transition-state theory on r²SCAN+rVV10 predicts that tetrakis(tert-butoxo)hafnium adsorbed on a full inhibitor layer of butylphosphonic acid (bound by BuPO3H2 → PC4H10O3* + ½ H2; 5.7 per nm²), less one molecule per cell, on clean ruthenium (0001) surface (A = 1.57 nm², P = 10 Pa) (remark: not checked against measurements; the reference layer relaxed to a lower form; with estimated vibrations) has a log10 of the equilibrium fractional coverage by the intact molecule, ignoring reactions (250 °C) of -9.4.